Calculated properties

transition-state theory on rev-vdW-DF2//r2SCAN+rVV10 (no better than guessing on published processes) predicts that the initial uptake of tricarbonyl(1,3-cyclohexadiene)ruthenium after the inhibitor trimethoxy(propyl)silane (100 Pa; a layer with a one-molecule gap in each cell wherever it stays) on bare Ru(0001) vs. methylated a-SiO₂ as a SiOCH model (2.8 nm⁻² Si-CH₃, 1.4 nm⁻² OH) (precursor at 10 Pa) (remark: this method missed its lab check on sticking probabilities; first steps on ideal surfaces, not a film's selectivity; one patch of a glass that a learned potential made; the limits are for a further step that takes 1 s or no time; the slab may have a lower form; this approach missed its lab check on selectivity; uptake on Ru(0001) may be too high) has a lower bound on log10(r_uptake on Ru(0001) / r_uptake on SiOCH) at 150 °C of 15.1, a lower bound on log10(r_uptake on Ru(0001) / r_uptake on SiOCH) at 250 °C of 13.5, a lower bound on log10(r_uptake on Ru(0001) / r_uptake on SiOCH) at 350 °C of 12.4, an upper end of the range of log10(rate on Ru(0001) / rate on SiOCH) for uptake at 150 °C of 17.6, an upper end of the range of log10(rate on Ru(0001) / rate on SiOCH) for uptake at 250 °C of 15.3 and an upper end of the range of log10(rate on Ru(0001) / rate on SiOCH) for uptake at 350 °C of 13.7.